According to r2SCAN+SOC, Zr3Al3Si2C4 (P-3m1) (cell parameters taken from Ti3Al3Si2C4) has a N(E) within ~0.4 eV of EF of 0.244 states/eV per atom.

At the PBEsol level, HfAuGa (P-6m2) (remark: doubtful: the cell's symmetry or starting geometry may have kept it from a lower structure) shows a N(E) within ~0.4 eV of EF of 0.468 states/eV per atom.

According to mBEEF, SrCu2O3 (Cmmm) (at 15 GPa) has a N(E) within ~0.4 eV of EF of 0.285 states/eV per atom.

At the vdW-DF-cx level, La3Y3Bi3Te2Se (Cm) (at 4 GPa) shows a N(E) within ~0.4 eV of EF of 0.438 states/eV per atom.

According to r2SCAN, ZrTi2O (Cmmm) has a N(E) within ~0.4 eV of EF of 0.558 states/eV per atom.

At the r2SCAN level, Pt4AlGa3Ge4 (P-43m) (+2% uniaxial strain along [001], other dimensions held) shows a N(E) within ~0.4 eV of EF of 0.298 states/eV per atom, an E(ε) − E(0) of 3.314 meV/atom and a uniaxial stress σ (positive in tension) of 3.014 GPa.

At the HSE06 level, Gd3Pd2Rh4In3 (Imm2) shows a N(E) within ~0.4 eV of EF of 0.446 states/eV per atom, a spin polarization around the Fermi energy of 3.90 % and a largest local magnetic moment (spin contribution) of 7.109 μ_B.

According to BEEF-vdW, Ta6C5 (C2/m) ((001) biaxial strain, ε = -1%) has a N(E) within ~0.4 eV of EF of 0.326 states/eV per atom, an E(ε) − E(0) of 3.901 meV/atom and an average in-plane stress (σxx + σyy)/2 (tensile > 0) of -5.252 GPa.

At the LDA (VWN) level, Nb3Bi (Pm-3n) shows a N(E) within ~0.4 eV of EF of 0.711 states/eV per atom.

At the HSE06 level, Zr3Hf2NbN6 (P3m1) (cell parameters taken from Zr3Ti2NbN6) shows a N(E) within ~0.4 eV of EF of 0.269 states/eV per atom.

According to r2SCAN, Bi4Te3O4 (Amm2) (on the lattice of Bi4Se3O4) has a N(E) within ~0.4 eV of EF of 0.071 states/eV per atom.

At the r2SCAN+rVV10 level, Mg3InSc4Ni2 (Amm2) shows a N(E) within ~0.4 eV of EF of 0.532 states/eV per atom.

At the HSEsol level, Zr2VRe (R-3m) shows a N(E) within ~0.4 eV of EF of 0.427 states/eV per atom and a largest local magnetic moment (spin contribution) of 2.632 μ_B.

According to PBEsol, Zr3Ru3Ir3Al2In (Imm2) has a N(E) within ~0.4 eV of EF of 0.165 states/eV per atom, a maximum zone-centre phonon frequency ω_max of the modelled cell of 311.8 cm-1 and an alloy formation enthalpy from the F-43m parent compounds ZrRuIrAl and ZrRuIrIn of 3.374 meV/atom.

According to HSEsol+SOC, Ru3RhSn8 (P422) (+1% biaxial strain in the (100) plane) has a N(E) within ~0.4 eV of EF of 0.397 states/eV per atom, an E(ε) − E(0) of 3.132 meV/atom and an average in-plane stress (σxx + σyy)/2 (tensile > 0) of 2.603 GPa.

At the SG4 level, AgPS (Pnma) ((001)-plane biaxial strain: +2.4%, cell clamped out of plane) shows a N(E) within ~0.4 eV of EF of 0.075 states/eV per atom, an E(ε) − E(0) of 9.323 meV/atom and an average in-plane stress (σxx + σyy)/2 (tensile > 0) of 3.028 GPa.

According to r2SCAN, LuRu2GeSi (Fmm2) has a N(E) within ~0.4 eV of EF of 0.449 states/eV per atom and a maximum zone-centre phonon frequency ω_max of the modelled cell of 402.5 cm-1.

According to WC, AlSnCu (Ima2) has a N(E) within ~0.4 eV of EF of 0.329 states/eV per atom, a VRH shear modulus G of 34.00 GPa, a VRH-averaged elastic modulus E of 90.65 GPa, a maximum zone-centre phonon frequency ω_max of the modelled cell of 251.8 cm-1, a Hill-averaged Poisson ratio of 0.333 and a polycrystalline longitudinal elastic wave velocity vl of 4.513 km/s.

According to rVV10+SOC, TaTiCo4Al4 (Cmmm) has a N(E) within ~0.4 eV of EF of 0.875 states/eV per atom, a largest local magnetic moment (spin contribution) of 1.368 μ_B and a maximum absolute local orbital moment of 0.049 μ_B.

According to r2SCAN, Ca2MnNi2 (C2/m) has a N(E) within ~0.4 eV of EF of 0.541 states/eV per atom, a VRH shear modulus G of 31.94 GPa, a VRH-averaged elastic modulus E of 81.69 GPa, a largest local magnetic moment (spin contribution) of 3.982 μ_B, a Hill-averaged Poisson ratio of 0.279 and a polycrystalline longitudinal elastic wave velocity vl of 4.926 km/s.

At the PBEsol level, CaZn (Pm-3m) shows a N(E) within ~0.4 eV of EF of 0.666 states/eV per atom and a maximum zone-centre phonon frequency ω_max of the modelled cell of 182.6 cm-1.

At the LDA level, MnAg2AuS4 (I-42m) shows a N(E) within ~0.4 eV of EF of 0.500 states/eV per atom, a spin polarization around the Fermi energy of 25.88 % and a largest local magnetic moment (spin contribution) of 1.655 μ_B.

According to r2SCAN+D3(BJ)-ATM, Ca8LiPd3 (P422) has a N(E) within ~0.4 eV of EF of 0.644 states/eV per atom.

According to r2SCAN, Zr3Sc3Ru2Pd4 (I4/mmm) (-0.8% biaxial strain in the (110) plane) has a N(E) within ~0.4 eV of EF of 0.633 states/eV per atom, an E(ε) − E(0) of 1.799 meV/atom and an average in-plane stress (σxx + σyy)/2 (tensile > 0) of -2.098 GPa.